Simulation summary

| Crystal | Space group | Case | Theory | Remark | Result |
|---|---|---|---|---|---|
| Ga4BAs5 | R3m, No. 160 | -1% [11-20] uniaxial strain | MACE-MPA-0 (machine-learned potential) | without LO-TO splitting | highest-frequency Γ mode without LO–TO splitting 425 1/cm |
| NbF4 (niobium tetrafluoride) | I4/mmm, No. 139 | +2% [100] uniaxial strain | vdW-DF-cx | - | density of states N(E) averaged over approximately E_F ± 0.2 eV 0.661 states/eV per atom; elastic strain energy 4.411 meV atom⁻¹; σ (uniaxial, tension positive) 5.053 GPa |
| Sn3S2Se2Te2 | P3m1, No. 156 | in the Pt3S2Se2Te2 lattice | BEEF-vdW | - | density of states N(E) averaged over approximately E_F ± 0.2 eV 0.322 states/eV per atom |
| MgYPd2 | P4/mmm, No. 123 | - | r2SCAN+rVV10 | - | mean atomic volume 18.5 A^3/atom |